crystal & symmetry & system & functional & remark & result \\
\hline
IrO₄W & I4₁md & - & PBEsol & without LO-TO splitting & ω_max(Γ) 737 cm⁻¹ \\
CoIrNbSi₂ & I4̄m2 & - & PET-OMat-S (machine-learned potential) & - & mean atomic volume 14.1 Å³/atom \\
Mg₆SeTe₅ & R3 & - & HSE06 & - & softest optical mode frequency at q = 0 (negative if unstable) 43.60 cm⁻¹ \\
B₂NP & P4̄m2 & at 2 gigapascals & r2SCAN & - & mean atomic volume 8.6 Å³/atom \\